{"formula": "non-crystalline InGaZnO4", "case": "O atom (bonded to 1 In and 3 Zn; 3.82 Å from the defect) at an O vacancy (charge +2; the missing O was bonded to 1 In, 1 Ga and 2 Zn; nearest metals Zn at 1.9 Å, Ga at 2.4 Å, Zn at 2.5 Å, In at 2.6 Å and Ga at 3.4 Å)", "xc": "HSE06 on r2SCAN geometries", "remark": "such values missed their lab check; a learned potential made the glass; includes a lasting rearrangement of the glass", "¹⁷O QCC (C_Q) [MHz]": -1.75}